Calculated properties

Compound  Space group  System  Theory  Result
BaSi6  Cmcm  -  v2-sregTM  electronic DOS in a window of about ±0.4 eV centered on the Fermi energy 0.321 states/eV per atom
Zr2O  P312  neutral Zr vacancy (V_Zr) (site 1 of 2), 36-atom supercell  vdW-DF3-opt1  electronic DOS in a window of about ±0.4 eV centered on the Fermi energy 0.513 states/eV per atom
BaPd2PAs  I4/mmm  -  mBEEF  electronic DOS in a window of about ±0.4 eV centered on the Fermi energy 0.369 states/eV per atom
Ta3In  P4/mmm  -  SCAN+rVV10  electronic DOS in a window of about ±0.4 eV centered on the Fermi energy 0.561 states/eV per atom
CsNaLaRuO6  F-43m  -  DFT-r2SCAN  electronic DOS in a window of about ±0.4 eV centered on the Fermi energy 0.519 states/eV per atom; enthalpy of mixing ΔH_mix from the Fm-3m end members Cs2LaRuO6 and Na2LaRuO6 7.166 meV/atom
ordered Sn0.5Ge0.5  Cm  As incorporated on the Ge sublattice (As_Ge) (next to 2 Ge and 2 Sn), 1 of 18 replaced  DFT (LDA)  electronic DOS in a window of about ±0.4 eV centered on the Fermi energy 0.138 states/eV per atom
Sc3RhGaAl2Ge2  Amm2  -  DFT-HSE06  electronic DOS in a window of about ±0.4 eV centered on the Fermi energy 0.252 states/eV per atom
Ti2Sn3S6Se4  P-1  Cl substituting for S (next to 1 Ti), 1 in 12  DFT (LDA)  electronic DOS in a window of about ±0.4 eV centered on the Fermi energy 0.199 states/eV per atom
Zr2PdGe2  P4/mbm  neutral Ge on the Pd site (Ge_Pd), 30-atom supercell  DFT-PBEsol  electronic DOS in a window of about ±0.4 eV centered on the Fermi energy 0.469 states/eV per atom
VCo2Ge  I4/mmm  -  r²SCAN+rVV10  electronic DOS in a window of about ±0.4 eV centered on the Fermi energy 0.573 states/eV per atom; spin polarisation near the Fermi level 97.69 %; maximum local spin moment 1.198 Bohr magnetons
MgCdCuZn3O6  P3  -  r²SCAN+D3(BJ)  electronic DOS in a window of about ±0.4 eV centered on the Fermi energy 0.255 states/eV per atom; spin polarisation near the Fermi level -97.08 %; maximum local spin moment 0.646 Bohr magnetons; enthalpy of mixing ΔH_mix from the P31m end members MgCd2Zn3O6 and MgCu2Zn3O6 14.46 meV/atom
Ti2MoPt  P4/mmm  -  DFT (LDA)  electronic DOS in a window of about ±0.4 eV centered on the Fermi energy 0.729 states/eV per atom